DFT results

We ran LAK on r2SCAN geometries on a Ga atom (neighbours O at 1.82, 1.84 and 1.96 Å; H at 1.72 and 1.76 Å; nearest metal Zn at 2.89 Å; 1.66 Å from the defect) at an O vacancy holding two H (charge 0; as two H on metals; the missing O was bonded to 2 In, 1 Ga and 1 Zn; nearest metals Ga at 1.7 Å, Zn at 2.0 Å, In at 2.2 Å, In at 2.6 Å and Zn at 3.3 Å) in InGaZnO4 (amorphous, quench rate = 3 K/ps) (remark: such values missed their lab check; a learned potential made the glass) and found that its quadrupole coupling C_Q of ⁷¹Ga is -12.1 MHz and its field-gradient asymmetry η is 0.86.
We ran HSE06 on r2SCAN geometries on a Ga atom (neighbours O at 1.88, 1.91, 1.97 and 2.35 Å; H at 1.54 Å; nearest metal Ga at 3.08 Å; 1.54 Å from the defect) at an O vacancy holding one H (charge -1; as H on metal; the missing O was bonded to 3 Ga; nearest metals Ga at 1.7 Å, Ga at 1.9 Å, Ga at 2.3 Å, Ga at 3.4 Å and Ga at 3.6 Å) in glassy Ga2O3 (remark: such values missed their lab check; a learned potential made the glass; metals trap two of the electrons, and in HSE06 such forms are almost never as stable as charge +1; the sign means little, as η is near 1) and found that its quadrupole coupling C_Q of ⁷¹Ga is -32.8 MHz and its field-gradient asymmetry η is 0.91.
When a Ga atom (bonded to 5 O; 3.05 Å from the defect) at interstitial H (charge -1; as a hydroxyl; nearest metals Ga at 2.5 Å, In at 2.6 Å, Ga at 2.7 Å, Ga at 3.0 Å and Ga at 3.1 Å) in amorphous InGaO_x (In/Ga = 1/5) is calculated with HSE06 on r2SCAN geometries (remark: such values missed their lab check; a learned potential made the glass; metals trap two of the electrons, and in HSE06 such forms are almost never as stable as charge +1), the quadrupole coupling C_Q of ⁷¹Ga is 17.8 MHz.